Computed values

r2SCAN meta-GGA run on magnesium cadmium oxide (MgCd3O4) [Pmmm], self-trapped hole polaron (remark: no self-trapped carrier was found) finished: E_ST = 0.00 eV
HSE06 hybrid DFT run on quadruple perovskite CaCu3Mn4O12(100) surface [Im-3], top layer CaCu3O4, then 2 O, from the bulk band edges finished: IP = 5.2 eV
r2SCAN+rVV10 with HSE06 band edges run on ZnSnSbAs [Cc], tin monovacancy (VSn), in the growth limit that most favours this defect finished: formation energy (E_F = E_g/2) = 1.42 eV
r2SCAN+rVV10 run on Sb3SeI7 [P3m1] finished: calculated monolayer bandgap E_g = 1.76 eV, calculated lowest single-layer direct bandgap = 2.22 eV, calculated SOC-included band gap E_g of the monolayer = 1.50 eV
r2SCAN with HSE06 band edges run on ZnAs2 (zinc diarsenide) [P43212], substitutional carbon impurity at the arsenic site (CAs), Wyckoff position 8b at (0.0, 0.98, 0.87), most favourable chemical potential limit for the defect finished: formation energy (charge 0, Fermi level at VBM) = 3.31 eV, formation energy (charge -1, Fermi level at VBM) = 3.36 eV
r2SCAN with HSE06 band edges run on copper indium hafnium sulfide (CuInHfS4) [Imma], indium monovacancy (VIn) (remark: further charges may be stable) finished: trap level E_t − E_v (+1/-1) = 0.51 eV, trap depth E_c − E_t (+1/-1) = 0.79 eV, trap level E_t − E_v (-1/-3) = 0.53 eV, trap depth E_c − E_t (-1/-3) = 0.77 eV
r2SCAN with HSE06 band edges run on RhPSe [P213], substitutional iodine impurity at the selenium site (ISe), in the growth limit that most favours this defect (remark: further charges may be stable) finished: formation energy (charge +1, Fermi level at VBM) = 1.56 eV, formation energy (charge 0, Fermi level at VBM) = 3.39 eV
r2SCAN meta-GGA run on CaScO(BO3) [Pnma], (210) facet, top layer 3 O, then OB, from the bulk band edges finished: IP = 6.1 eV
r2SCAN on a learned potential's paths run on Zn3BeS4 [I-42m], Zn migration by the interstitial mechanism, charge: 2, path: the easiest that leads in all three directions finished: migration energy for three-dimensional diffusion = 0.68 eV
r2SCAN meta-GGA run on magnesium copper phosphide (MgCuP) [Pnma], neutral phosphorus monovacancy (VP), μ_P at the P-rich limit finished: formation energy before geometry optimization = 3.03 eV, total magnetic moment change ΔM = 1 Bohr magnetons
PBE0 run on HfZrO4 (HZO) [Pc], substitutional aluminum impurity at the hafnium site adjacent to an oxygen monovacancy (AlHf–VO), atomically ordered alloy finished: trap level E_t − E_v (+2/+1) = 0.92 eV, trap level E_t − E_v (+1/0) = 4.54 eV, trap level E_t − E_v (0/-1) = 4.69 eV, trap level E_t − E_v (-1/-3) = 5.89 eV
r2SCAN meta-GGA run on EuAuIn intermetallic [Pnma], neutral indium monovacancy (VIn), μ_In at the In-rich limit finished: E_f = 1.6 eV